With PBE, we obtain for AgAs (P6₃/mmc, no. 194) a mean atomic volume of 20.5 Å³/atom.